Compound, Symmetry, Case, Theory, Result
Ga3AlAsSb3, P3m1, -2% uniaxial strain along [11-20], DFT (PBEsol), density of electronic states g(E) within roughly 0.2 eV on either side of the Fermi level 0.033 states/eV per atom; E(ε) − E(0) 2.892 meV per atom; uniaxial stress (tension positive) -1.743 GPa
Pt3Zr2Ca, #123, -, HSE12s+SOC, density of electronic states g(E) within roughly 0.2 eV on either side of the Fermi level 0.518 states/eV per atom